PBEsol gives Mg₂PdZn (P4/mmm) (+0.5% uniaxial strain along [001]) a density of states within about 0.2 eV of the Fermi level of 0.303 states/eV per atom.

PBEsol gives V₂SnGe (Pmmm) a density of states within about 0.2 eV of the Fermi level of 0.834 states/eV per atom and a mean Fermi velocity of 3.570 10⁵ m/s.

PBEsol predicts that MoTiS4 (Cmmm) has a density of states within about 0.2 eV of the Fermi level of 0.673 states/eV per atom.

PBEsol gives Cd₂SO (P4/mmm) (-0.5% biaxial strain in the (110) plane) a density of states within about 0.2 eV of the Fermi level of 0.012 states/eV per atom, an energy relative to the unstrained cell of 0.474 meV/atom and a mean in-plane stress, positive in tension of -0.936 GPa.